{"formula": "reaction 2 Co(tmeda)Cl2(g) + SiHCl3(g) + 3 H2(g) → Co2Si(s) + 2 tmeda(g) + 7 HCl(g)", "case": "tmeda: tetramethylethylenediamine", "xc": "rev-vdW-DF2", "remark": "this method missed its lab check, putting depositions too far uphill", "E_elec(products) − E_elec(reactants) [eV]": 2.07, "reaction free energy ΔG(T = 200 °C, pi = 1 bar for each gas) [eV]": -0.13, "reaction free energy ΔG(T = 300 °C, pi = 1 bar for each gas) [eV]": -0.55, "reaction free energy ΔG(T = 400 °C, pi = 1 bar for each gas) [eV]": -0.97}
{"formula": "bare RuAl(110)", "case": "C atom (bonded to 3 H and C) of intact adsorbed EtCOOH, coverage 1.00 per nm²", "xc": "r2SCAN+rVV10", "minimum C–H bond length [Å]": 1.09, "longest C-H bond distance [Å]": 1.10, "r(C-C) [Å]": 1.52, "height above the topmost non-hydrogen atom of the adsorbate-free surface [Å]": 3.3}
{"formula": "In-Zn-O in the amorphous phase (In:Zn at. ratio 2:1)", "case": "O atom (bonded to 2 In and 2 Zn at 1.98 to 2.34 Å), quenched sample no. 2, free of defects", "xc": "r2SCAN with semicore states", "remark": "such values missed their lab check; a learned potential made the glass", "¹⁷O quadrupolar coupling constant C_Q [MHz]": -2.53}
{"formula": "atomic O adsorbed on bare CoSi2(111), ending in a Si-Co-Si trilayer", "case": "0.91/nm² coverage", "xc": "RPBE", "remark": "a bond of the surface opens", "shortest bond from adsorbate O to surface Si [Å]": 1.74}
{"formula": "bare noncrystalline HfO2", "case": "MoOCl4 adsorbed, A = 1.19 nm² per cell", "xc": "rev-vdW-DF2//r2SCAN+rVV10", "remark": "this method missed its lab check on desorption; one patch of a glass that a learned potential made; the adsorbed molecule has a nearly broken bond", "energy of molecular adsorption, with negative values meaning bound [eV]": -2.39}
{"formula": "rutile TiO2 with 2 Ga for Ti and 1 O vacancy in 8 formula units", "case": "lowest arrangement found, (101) film clamped to the lattice of SnO2, space group P1, the ideal rutile cell's axes, single domain at 0 K and fixed strain", "xc": "LDA", "remark": "the same calculation in r2SCAN+rVV10 missed its lab check; for one orientation of the dopants; the cell is polar, so this may be a frozen ferroelectric's response; r2SCAN+rVV10 missed a lab check of how strain shifts anatase's soft mode; undoped rutile TiO2 comes out much too soft", "induced OOP polarization at 1 MV/cm (dielectrically softer sense) [μC cm⁻²]": 5.88, "out-of-plane Wst at 1 MV/cm (softer field polarity) [J/cm³]": 3.13}
{"formula": "single Nb atom on unsupported 1H-phase MoS2 monolayer with one Mo atom removed", "xc": "rev-vdW-DF2 on r2SCAN+rVV10 geometries", "remark": "the same calculation in r2SCAN+rVV10 missed its lab check", "E_sheet + E_free atom − E_sheet+atom at the most stable site [eV]": 14.74, "most favorable site energy, adatom on the perfect sheet as reference [eV]": -11.77}
{"formula": "amorphous oxide with a metal composition of In:Ga:Zn = 4:2:3", "case": "Ga atom (with a share of the trapped electrons; neighbours O at 1.91, 1.95, 1.95 and 2.03 Å; nearest metal Ga at 2.77 Å; 1.9 Å from the defect) at an O vacancy (charge 0; the missing O was bonded to 2 In and 2 Ga; nearest metals Ga at 1.5 Å, Ga at 1.9 Å, In at 2.4 Å, In at 2.5 Å and Zn at 3.5 Å)", "xc": "r2SCAN ΔSCF", "remark": "not checked against measurements; a learned potential made the glass; it may ionize in a larger cell", "gallium 2p core-level binding energy minus its mean value in the film without defects [eV]": -0.34}
{"formula": "methylated amorphous SiO2 (a model of SiOCH), with 2.8 Si-CH3 and 1.4 OH per nm²", "case": "reaction [CHO2]* + Ru(tmm)(CO)3 → [CHO2]Ru(tmm)(CO)2* + CO (Ru(tmm)(CO)3 = tricarbonyl(trimethylenemethane)ruthenium) at a full inhibitor layer of HCOOH (bound by HCOOH + OH* → CHO2* + H2O; 1.4 per nm²), 1.45 nm² cell", "xc": "r2SCAN+rVV10", "remark": "not checked against measurements; one patch of a glass that a learned potential made; the slab may have a lower form", "reaction energy before product desorption, relative to the separated reactants [eV]": 1.07, "reaction energy from the separated reactants to the separated products [eV]": 1.15}
{"formula": "layered hexagonal (held flat) GaN with Y on 8.33% of the cation sites", "case": "clamped to the wurtzite phase's (0001) plane at +1% biaxial strain, one quasi-random Ga44Y4N48 cell", "xc": "HSE06 on r2SCAN+rVV10 geometries", "remark": "this method missed its lab check", "calculated energy band gap (counting any defect levels) [eV]": 2.9}
{"formula": "otherwise H-covered Si(110)", "case": "band of the bend of SiH bonded to two Cl and Si (the higher in wavenumber of 2 such; one mode per cell) at the reacting site after the step SiHCl3(g) → SiHCl2* + Cl* (at two bonded surface atoms (bare Si and bare Si)), 1.3 nm² cell", "xc": "GGA-PBEsol", "remark": "not checked against measurements; the product may have lower forms", "surface-normal component of the infrared intensity per cell [km/mol]": 1.2}
{"formula": "perovskite SrHfO3 with 1 Sc and 1 Nb both substituting for Hf per 8 formula units", "case": "lowest-energy configuration found, relaxed to zero stress, space group P-1", "xc": "GGA-PBEsol", "remark": "not checked against measurements", "calculated energy band gap [eV]": 3.1}